Relaxed structures from a DFT study of interstitial C near the interface of SiO2 on the polar faces of 4H-SiC (model 3)

They can include metastable forms and reference structures, such as a clean host or a free molecule. Learned potentials proposed many of the starting structures, and made any amorphous part.

A periodic cell (C183H16O124Si238, charge +1, net moment 1 μB), relaxed in HSE06:
561
Lattice="10.6704 11.089 0 -11.524 11.089 0 -0.2774 0.1456 26.3739" pbc="T T T"
C 4.115 4.502 0.612
C 3.683 15.584 0.62
C 2.847 18.571 0.595
C -0.968 3.021 0.739
C 3.292 7.491 0.656
C -5.59 9.644 0.689
C 5.514 9.657 0.702
C -3.495 11.881 0.685
C 7.607 11.89 0.681
C -6.497 12.617 0.709
C 4.599 12.619 0.717
C -1.397 14.104 0.74
C -4.394 14.858 0.682
C 6.698 14.857 0.692
C 0.038 0.061 0.753
C 1.956 2.189 0.756
C 1.157 5.228 0.761
C -1.802 5.974 0.796
C -4.789 6.71 0.774
C 6.314 6.719 0.776
C 0.34 8.176 0.808
C -2.584 8.981 0.822
C 8.514 8.987 0.824
C -8.686 10.415 0.836
C 2.411 10.415 0.845
C -0.391 11.144 0.761
C 1.527 13.273 0.76
C 0.723 16.312 0.757
C -2.229 17.061 0.8
C -0.094 19.265 0.799
Si -7.812 13.841 1.248
Si -1.323 1.273 1.287
Si -2.253 4.249 1.329
Si 2.865 5.738 1.298
Si -6.089 7.941 1.313
Si 5.032 7.954 1.343
Si -6.912 10.886 1.29
Si 4.185 10.893 1.301
Si -1.755 12.357 1.288
Si -4.79 13.119 1.321
Si 6.306 13.122 1.326
Si 3.282 13.842 1.255
Si 0.296 14.589 1.349
Si -2.677 15.336 1.329
Si -5.675 16.077 1.313
Si 5.412 16.074 1.318
Si 2.433 16.831 1.279
Si 0.726 3.503 1.351
Si -0.107 6.461 1.381
Si -3.072 7.207 1.357
Si 2.026 8.67 1.406
Si -0.869 9.448 1.421
Si -3.923 10.183 1.376
Si 7.184 10.194 1.382
Si -0.533 17.549 1.378
Si -3.49 18.3 1.361
Si 1.602 19.75 1.378
Si -1.292 20.54 1.416
Si -9.898 11.637 1.629
Si 1.195 11.638 1.635
C 0.747 3.502 3.238
C -2.245 4.24 3.22
C 2.885 5.731 3.195
C -3.083 7.218 3.238
C -6.091 7.942 3.206
C 5.015 7.947 3.222
C -3.932 10.163 3.245
C 7.169 10.167 3.249
C -6.93 10.889 3.202
C 4.167 10.89 3.209
C -1.796 12.366 3.207
C 9.303 12.368 3.206
C -4.798 13.113 3.205
C 6.299 13.113 3.209
C -7.802 13.853 3.17
C 3.292 13.851 3.176
C 0.318 14.589 3.238
C -2.672 15.328 3.22
C -5.667 16.072 3.199
C 5.427 16.071 3.203
C 2.455 16.821 3.186
C -3.506 18.309 3.241
C -0.099 6.462 3.26
C 2.039 8.67 3.28
C -0.921 9.428 3.293
C -0.525 17.551 3.258
C 1.613 19.757 3.263
C -1.346 20.519 3.29
C -9.91 11.635 3.417
C 1.186 11.634 3.422
Si 2.457 4.001 3.838
Si -3.525 5.477 3.842
Si 4.586 6.217 3.843
Si -3.086 13.6 3.841
Si 8.012 13.601 3.841
Si -6.088 14.347 3.824
Si 5.007 14.347 3.827
Si 2.029 15.093 3.836
Si -3.948 16.567 3.842
Si 4.153 17.306 3.838
Si 0.311 1.795 3.912
Si -0.535 4.738 3.866
Si 1.608 6.945 3.882
Si -1.374 7.698 3.886
Si -4.377 8.433 3.853
Si 6.729 8.437 3.862
Si -7.356 9.17 3.865
Si 3.743 9.174 3.876
Si -2.22 10.654 3.879
Si 8.882 10.656 3.879
Si -5.224 11.388 3.851
Si 5.874 11.39 3.855
Si -8.179 12.138 3.889
Si 2.915 12.14 3.896
Si -0.118 12.885 3.913
Si -0.961 15.828 3.865
Si 1.182 18.036 3.876
Si -1.796 18.788 3.885
Si 0.342 20.977 3.949
Si 0.764 9.889 3.957
C 2.462 4 5.736
C -3.521 5.476 5.735
C 4.588 6.217 5.734
C -4.377 8.428 5.744
C 6.724 8.43 5.749
C -5.224 11.384 5.741
C 5.874 11.383 5.745
C -3.088 13.602 5.737
C 8.01 13.601 5.736
C -6.082 14.346 5.72
C 5.014 14.345 5.723
C 2.034 15.091 5.736
C -3.946 16.566 5.735
C 4.158 17.306 5.732
C 0.321 1.788 5.788
C -0.526 4.74 5.756
C 1.611 6.951 5.768
C -1.379 7.696 5.772
C -7.358 9.174 5.758
C 3.74 9.175 5.764
C 0.76 9.902 5.825
C -2.229 10.648 5.767
C 8.87 10.649 5.768
C -8.194 12.135 5.772
C 2.902 12.135 5.777
C -0.108 12.878 5.79
C -0.952 15.83 5.756
C 1.184 18.042 5.765
C -1.803 18.786 5.773
C 0.335 20.991 5.82
Si -4.8 13.111 6.349
Si 6.297 13.112 6.35
Si 5.438 16.073 6.349
Si 0.758 3.514 6.385
Si -2.234 4.243 6.356
Si 2.888 5.72 6.377
Si -0.097 6.465 6.389
Si -3.091 7.201 6.367
Si -6.084 7.936 6.372
Si 5.016 7.937 6.374
Si 2.041 8.67 6.413
Si -0.956 9.416 6.414
Si -3.942 10.148 6.371
Si 7.159 10.15 6.373
Si -6.925 10.894 6.383
Si 4.172 10.895 6.386
Si -9.912 11.642 6.405
Si 1.183 11.644 6.407
Si -1.812 12.374 6.385
Si 9.287 12.374 6.384
Si -7.782 13.862 6.369
Si 3.314 13.864 6.371
Si 0.33 14.604 6.387
Si -2.66 15.333 6.357
Si -5.657 16.073 6.35
Si 2.46 16.811 6.377
Si -0.521 17.555 6.39
Si -3.514 18.29 6.37
Si 1.615 19.759 6.412
Si -1.379 20.505 6.414
C -2.225 4.246 8.234
C -3.084 7.202 8.248
C -4.802 13.106 8.23
C 6.295 13.106 8.23
C -7.789 13.859 8.247
C 3.307 13.861 8.25
C -2.651 15.336 8.237
C -5.659 16.073 8.233
C 5.436 16.073 8.233
C 0.762 3.512 8.271
C 2.884 5.722 8.263
C -0.09 6.474 8.275
C -6.088 7.932 8.258
C 5.011 7.932 8.259
C 2.036 8.674 8.297
C -0.953 9.419 8.301
C -3.94 10.139 8.256
C 7.159 10.139 8.257
C -6.934 10.89 8.263
C 4.163 10.891 8.264
C -9.917 11.642 8.296
C 1.178 11.643 8.298
C -1.807 12.368 8.258
C 9.291 12.368 8.257
C 0.335 14.602 8.274
C 2.456 16.813 8.265
C -0.515 17.564 8.278
C -3.508 18.29 8.25
C 1.609 19.763 8.298
C -1.377 20.508 8.302
Si -3.941 3.752 8.829
Si -4.366 14.84 8.831
Si 2.042 2.281 8.914
Si -0.95 3.001 8.869
Si 4.155 4.486 8.881
Si 1.181 5.237 8.905
Si -1.799 5.977 8.873
Si -4.789 6.711 8.863
Si 6.311 6.71 8.863
Si 3.308 7.437 8.916
Si 0.329 8.195 8.94
Si -2.654 8.914 8.917
Si -5.652 9.655 8.882
Si 5.446 9.656 8.88
Si -8.638 10.4 8.915
Si 2.458 10.401 8.912
Si -0.535 11.146 8.928
Si 10.564 11.145 8.928
Si -3.515 11.869 8.858
Si 7.583 11.87 8.858
Si -6.519 12.623 8.868
Si 4.577 12.625 8.867
Si 1.614 13.372 8.917
Si -1.376 14.091 8.872
Si 3.726 15.578 8.884
Si 0.755 16.328 8.911
Si -2.222 17.067 8.878
Si 2.88 18.526 8.921
Si -0.096 19.284 8.945
Si -3.078 20.002 8.918
C -0.949 2.99 10.745
C -3.937 3.752 10.69
C -4.78 6.713 10.738
C -3.521 11.855 10.729
C 7.576 11.856 10.727
C -6.53 12.621 10.749
C 4.566 12.622 10.748
C -1.375 14.079 10.749
C -4.361 14.841 10.693
C -5.205 17.802 10.739
C -0.114 0.064 10.837
C 4.147 4.485 10.771
C 1.175 5.239 10.8
C -1.782 5.981 10.754
C 3.298 7.431 10.823
C -2.642 8.902 10.828
C -5.654 9.647 10.765
C 5.442 9.647 10.762
C -8.641 10.404 10.808
C 2.453 10.405 10.803
C -0.542 11.153 10.836
C -9.477 13.376 10.82
C 1.618 13.377 10.823
C 3.717 15.578 10.775
C 0.749 16.33 10.809
C -2.204 17.071 10.761
C 2.871 18.521 10.829
C -3.068 19.991 10.829
C 0.335 8.209 10.857
C -0.09 19.299 10.863
Si -2.218 4.244 11.295
Si -5.224 4.984 11.294
Si -4.802 13.108 11.272
Si 6.294 13.108 11.269
Si -2.643 15.335 11.301
Si -5.649 16.072 11.294
Si 0.739 3.513 11.396
Si -0.09 6.476 11.442
Si -3.075 7.156 11.425
Si -6.074 7.917 11.383
Si 5.023 7.916 11.377
Si -3.943 10.136 11.379
Si 7.155 10.135 11.375
Si -6.925 10.889 11.384
Si 4.169 10.889 11.377
Si -9.917 11.647 11.43
Si 1.178 11.648 11.428
Si -1.859 12.381 11.42
Si 9.239 12.38 11.418
Si 0.311 14.605 11.405
Si -3.5 18.245 11.428
Si 2.873 5.698 11.455
Si -9.047 8.696 11.489
Si 2.049 8.697 11.477
Si -0.949 9.437 11.505
Si -7.762 13.866 11.459
Si 3.334 13.869 11.459
Si 2.444 16.791 11.47
Si -0.513 17.568 11.459
Si -1.375 20.526 11.509
C -2.19 4.255 13.117
C -5.242 4.989 13.107
C -4.808 13.087 13.081
C 6.287 13.085 13.077
C -2.615 15.346 13.122
C -5.669 16.079 13.109
C 7.139 10.109 13.249
C 0.71 3.519 13.276
C -3.069 7.106 13.35
C -6.068 7.881 13.256
C 5.026 7.881 13.25
C -3.955 10.11 13.253
C -6.904 10.884 13.268
C 4.185 10.882 13.258
C -9.916 11.681 13.312
C 1.179 11.681 13.312
C -1.915 12.393 13.346
C 9.182 12.393 13.343
C 0.281 14.612 13.285
C 2.864 5.673 13.407
C -0.067 6.487 13.356
C -9.014 8.725 13.425
C 2.079 8.722 13.413
C -7.727 13.872 13.439
C 3.369 13.877 13.436
C 2.436 16.769 13.43
C -0.489 17.582 13.377
C -3.497 18.196 13.352
C -0.942 9.462 13.468
C -1.371 20.554 13.471
Si 5.892 11.42 13.748
Si 0.239 1.797 13.824
Si -2.817 2.656 13.839
Si 4.628 6.14 13.84
Si -4.355 8.351 13.828
Si 6.739 8.351 13.825
Si -5.197 11.424 13.762
Si -0.189 12.89 13.829
Si -3.243 13.748 13.843
Si -0.583 4.76 13.861
Si -3.562 5.265 13.86
Si 3.854 9.161 13.943
Si -8.161 12.114 13.906
Si 2.935 12.12 13.894
Si -5.874 14.392 13.872
Si 5.222 14.392 13.869
Si -1.011 15.856 13.88
Si -3.988 16.356 13.863
Si 4.205 17.228 13.851
Si 2.39 3.915 14.017
Si 1.644 6.988 13.98
Si -1.383 7.684 13.993
Si -7.238 9.162 13.954
Si 0.807 9.996 14.049
Si -2.32 10.664 13.986
Si 8.774 10.665 13.985
Si 1.961 15.007 14.029
Si 1.222 18.09 14.032
Si -1.811 18.776 14.004
Si -10.29 9.997 14.058
C -3.934 3.731 15.082
C -4.363 14.823 15.086
O 0.095 1.874 15.437
O -5.066 11.647 15.378
O 5.997 11.63 15.364
O -0.332 12.956 15.442
O -0.872 4.834 15.5
O 4.821 5.939 15.459
H -1.391 7.646 15.476
O -4.382 8.246 15.453
O 6.7 8.246 15.451
O -8.1 11.932 15.529
O 2.999 11.951 15.52
O -1.314 15.93 15.512
O 4.424 17.019 15.463
H -1.833 18.747 15.486
O 1.749 7.151 15.624
O -6.86 9.138 15.585
O 4.218 9.133 15.578
O -2.633 10.674 15.622
O 8.444 10.687 15.619
O 2.049 3.651 15.657
O 1.024 10.247 15.702
O -10.085 10.252 15.703
O 1.621 14.73 15.662
O 1.337 18.289 15.672
H -3.932 3.723 16.166
H -4.357 14.815 16.17
Si -3.982 11.095 16.438
Si 7.088 11.098 16.424
Si 1.025 2.648 16.494
Si -5.537 8.735 16.474
Si 5.545 8.739 16.466
Si 0.581 13.749 16.503
Si -9.125 11.26 16.579
Si 1.971 11.282 16.559
Si -0.582 4.86 17.078
Si 4.707 6.046 17.051
Si -1.013 15.983 17.096
Si 4.282 17.131 17.056
Si 1.852 6.713 17.154
Si 1.432 17.855 17.227
O -4.788 9.939 17.261
O 6.288 9.943 17.257
O -9.812 12.545 17.318
O 1.275 12.545 17.321
O 7.424 12.299 17.429
O 0.02 3.425 17.499
O 0.567 5.876 17.516
O 3.171 5.886 17.498
O -5.866 7.52 17.488
O 5.204 7.53 17.487
O -3.606 12.269 17.464
O -0.429 14.525 17.498
O 0.164 16.963 17.506
O 2.751 16.98 17.486
O -8.388 10.543 17.811
O 2.734 10.562 17.787
O -6.024 15.948 17.777
O 5.074 15.936 17.784
O -1.789 5.43 18.01
O -2.202 16.595 18.018
O 1.792 7.897 18.289
O 1.389 18.945 18.422
Si 7.142 12.734 18.931
Si -3.921 12.744 18.951
O -4.488 14.257 18.981
O 6.608 14.257 19.024
O -0.7 7.708 19.219
Si -5.795 15.181 19.176
Si 5.295 15.187 19.192
Si -1.541 6.279 19.378
Si 0.755 8.345 19.407
Si -8.539 10.548 19.421
Si 2.598 10.578 19.385
Si -1.914 17.377 19.436
O -1.025 18.748 19.431
O -7.057 14.262 19.601
O 4.037 14.263 19.627
O 1.119 9.876 19.745
O -4.999 11.774 19.684
O 6.052 11.772 19.666
O 8.545 12.59 19.726
Si 0.475 19.316 19.72
O -9.957 9.84 19.831
O -2.534 12.684 19.785
O -2.97 6.712 19.938
O -7.287 9.646 19.928
O 3.774 9.596 19.917
O -3.373 17.8 19.983
O -8.489 12.048 20.058
O 2.634 12.036 20.073
O -5.123 5.223 20.321
O -5.542 16.298 20.316
O -0.678 5.346 20.401
O -1.143 16.282 20.362
O 5.815 7.839 20.541
O -5.25 7.886 20.494
Si -7.682 13.28 20.736
Si -4.358 6.573 20.756
Si 3.415 13.293 20.77
Si -4.76 17.631 20.776
Si -6.343 8.953 21.037
Si 4.76 8.952 21.025
O 0.926 18.732 21.174
Si -5.255 11.699 21.293
Si 5.839 11.71 21.28
Si 8.63 12.735 21.325
C 0.952 7.86 21.431
Si -2.484 12.784 21.39
O -1.653 3.168 21.639
O -5.526 10.171 21.745
O 5.558 10.174 21.722
O -6.513 12.642 21.654
O 4.59 12.643 21.676
O -8.588 14.198 21.717
Si -0.772 4.492 21.785
O 2.486 14.153 21.756
O -2.121 14.282 21.816
Si -1.184 15.589 21.817
O 7.175 12.331 21.942
O -7.294 8.139 22.044
O -0.04 8.086 22.006
O 9.691 11.739 22.003
O -1.41 11.763 22.023
O -3.935 12.335 21.978
O 2.673 5.764 22.065
O 3.741 8.2 22.052
O 2.349 16.798 22.093
O -3.974 6.409 22.319
O -4.422 17.455 22.35
Si 2.033 18.376 22.302
O 0.674 4.147 22.395
O 0.255 15.233 22.423
Si 2.541 7.287 22.524
Si 2.266 4.258 22.608
Si 1.851 15.356 22.627
O -1.521 5.43 22.835
O -1.891 16.645 22.792
O 8.786 9.62 23.274
O -2.365 9.674 23.283
Si -2.886 6.005 23.429
Si -3.286 17.072 23.428
Si -1.606 11.091 23.473
Si 9.51 11.059 23.452
O 1.603 18.685 23.869
O 2.025 7.614 24.02
O -0.131 11.045 24.131
O -11.216 11.068 24.118
O 2.703 4.244 24.173
O -2.391 7.298 24.238
O 2.25 15.285 24.208
O -2.902 18.353 24.31
Si -3.021 8.745 24.433
Si -3.451 19.835 24.435
O -3.469 5.014 24.528
O 6.463 8.679 24.522
O 8.585 11.896 24.462
O -2.499 11.954 24.49
O -3.777 15.98 24.481
O -4.622 8.602 24.555
O 4.8 15.132 24.642
O -6.261 15.228 24.615
O -7.113 9.085 24.697
O 3.982 9.113 24.731
O -5.119 11.08 24.682
O 5.934 11.155 24.699
O -4.431 13.505 24.681
O 6.79 13.566 24.669
O 4.077 6.42 24.767
O 3.653 17.467 24.769
Si 3.912 4.831 25.124
Si -7.915 7.713 25.06
Si 3.465 15.889 25.125
Si 3.219 7.751 25.183
Si -5.698 9.657 25.214
Si 5.402 9.711 25.227
Si -3.942 12.082 25.212
Si 7.169 12.109 25.206
Si -4.782 14.961 25.206
Si 6.296 14.974 25.22
Si -10.698 11.497 25.577
Si 0.395 11.487 25.587
O 1.369 1.98 25.728
O 0.943 13.053 25.735
O -2.53 9.406 25.812
O 8.559 9.412 25.813
O 1.74 10.548 25.811
O -9.352 10.565 25.802
H -1.209 3.187 26.016
H 0.83 5.367 26.037
H -6.767 12.744 25.985
H 4.324 12.748 25.993
H -1.638 14.271 26.017
H 0.393 16.451 26.033
H -2.047 6.139 26.081
H -5.049 6.854 26.054
H 6.056 6.877 26.056
H 0.065 8.338 26.086
H -2.476 17.227 26.085
H -0.373 19.421 26.077
